DFT results

Crystal, Symmetry, Case, Functional, Remark, Magnetization M [μB per atom]
vanadium aluminum oxide (VAlO3), "P21/m, monoclinic", "(010) surface, film thickness 12.2 Å", r²SCAN+D3(BJ)-ATM, not the ground state, 0.40